First-principles data

Crystal  Symmetry  Case  Theory  Relative change in volume ΔV/V0 [%]
Rh4Fe  R-3m, #166  at 8 GPa  PBEsol  -2.791
trilayer nickelate La-438  -  at 6 GPa  r²SCAN  -3.637
Pb2Zn3S5  R3m, #160  at 4.5 GPa  HSE06  -7.698
Cu7Si2  P-3m1  at 12 GPa  r²SCAN  -6.171
C4H12Cl2CoN20  P4nc  at 16 GPa  r²SCAN  -24.33
ordered Mn3Si1.5Ge0.5  R3m, #160  at 3 GPa  PBEsol  -1.515
In6GaP2Sb5  R3m  at 6 GPa  r²SCAN  -9.450
Be2SnPbAs4  I-4, #82  at 4 GPa  HSE06  -5.275